When nickel tin telluride (NiSn<sub>4</sub>Te<sub>2</sub>) (P-3m1, #164) is calculated with DFT (r2SCAN), the volumetric mass density is 6.82 g/cm3, the cohesive energy of the solid is 3.26 eV per atom and the electronic density of states at the Fermi level N(E<sub>F</sub>) is 0.661 per eV per atom.
When Ga<sub>2</sub>GeMgN<sub>4</sub> (I-42m, #121) is calculated with DFT (r2SCAN), the volumetric mass density is 5.27 g/cm3, the energy relative to competing phases is 24 meV atom⁻¹ and the cohesive energy of the solid is 4.47 eV per atom.